Simulation summary

Within PBEsol, cubic LaAlO3 [Pm-3m] is found to have a calculated smallest direct gap of 3.524 eV. In experiments on LaAlO3 (perovskite, R-3c), the band gap is 5.6 eV.